First-principles data

1. HfTiZn4Al2 (P-6m2): DFT (PBEsol) DOS within ~0.2 eV of EF 0.682 states/eV per atom, VRH shear modulus G 41.09 GPa, isotropic Young's modulus in the Voigt–Reuss–Hill (VRH) scheme 109.5 GPa, C11 164.2 GPa, C12 98.70 GPa, C13 73.63 GPa
2. NiNbTe (No. 156), with the lattice vectors of NiSbTe: HSE06 hybrid DFT DOS within ~0.2 eV of EF 0.328 states/eV per atom, electron spin polarization in an energy window around EF 87.00 %, highest spin moment of any atom 0.738 μB